Compound  Case  Theory  Remark  Result
Si(111) with one H on each top Si atom  etch step Br2(g) → Br (on a further H) + Br (on a further Si), with the surface's Si-Si and Si-H parted, which frees HBr (the first reaction of Br2 near the Si-Si back bond of (*Si)2SiBr2; once the site has reacted with 1 HBr), surface unit cell of 1.15 nm²  HSE06-D3(BJ)//r2SCAN+rVV10  r2SCAN+rVV10 missed its lab check on barriers; another bond may react more easily  activation barrier relative to the adsorbed state 0.95 eV; transition-state energy relative to the separated reactants 0.49 eV; backward reaction barrier 0.67 eV; overall activation barrier (maximum energy increase from any state to a subsequent one) 0.95 eV
methylated amorphous SiO2 (a model of SiOCH), with 2.8 Si-CH3 and 1.4 OH per nm², carrying the product of O-H* + Ru(cymene)(chd) → O-Ru(cymene)(chd·H)*  reaction Ru(cymene)(chd·H)* + H2 → Ru(chd·H)(H2)* + cymene (with further changes of bonds), 1.45 nm² surface unit cell  rev-vdW-DF2//r2SCAN+rVV10  not checked against measurements; a lower path may exist; one patch of a glass that a learned potential made; the slab may have a lower form  activation energy from the adsorbed state 1.30 eV; transition-state energy relative to the separated reactants 1.22 eV
(001)-oriented Si with an otherwise Cl-saturated 2×1 surface reconstruction  reaction Br* + H* → HBr(g) (recombinative desorption) at the two atoms of one dimer (Ge-Br and Ge-H), 2.36 nm² surface cell  rev-vdW-DF2//r2SCAN+rVV10  r2SCAN+rVV10 missed its lab check on barriers  barrier height ΔE‡ 1.48 eV; E(TS) − E(adsorbed products) 0.18 eV; overall activation energy (maximum energy increase from any state to any later state, including desorption) 1.98 eV
hydrogen-covered Si(001)-(2×1) surface, apart from the reaction site, with one carbon atom directly underneath that site  reaction SiHCl3(g) → SiHCl2* + Cl* (dissociative adsorption) at the two atoms of one dimer (bare Si and bare Si), surface cell area 2.36 nm²  RPBE//r2SCAN+rVV10  r2SCAN+rVV10 missed its lab check on barriers  activation barrier relative to the adsorbed state 0.26 eV; transition-state energy relative to the separated reactants 0.46 eV; backward reaction barrier 2.07 eV; effective energy barrier (largest climb from any state to any later state on the path) 0.46 eV